Computed values

With DFT-LDA, we obtain for a (010) film of Hf2S3 (about 11 Å thick) a work function of 4.30 eV.

Calculations on hexagonal Ti4AlGeN2 (11-20) (#187) (7.4 Å thick layer) with HSE06 hybrid DFT yield a work function of 3.38 eV.

With DFT-LDA, we obtain for tetragonal TiMo2 (110) (#139) (6.6 Å thick layer) a work function of 5.01 eV.

With r2SCAN+rVV10, we obtain for tetragonal Hf2Co2In (100) (#127) (3.5 Å thick layer) a work function of 3.52 eV.

Calculations on the (10-10) surface of Fe2Si (P-62m) (5.6 Å film) with DFT (PBEsol) yield a work function of 4.87 eV.

With r2SCAN meta-GGA, we obtain for tetragonal V8Ni (100) (#139) (13.0 Å thick layer) (remark: doubtful: the cells may be in different spin or electronic states, so their differences needn't come from the stated change) a work function of 3.72 eV.

With optPBE-vdW, we obtain for tetragonal BaCaPt (100) (#129) (7.1 Å thick layer) a work function of 2.84 eV.

With HSEsol, we obtain for rhombohedral ScRh4Ga3 (10-10) (#166) (3.7 Å thick layer) a work function of 4.40 eV.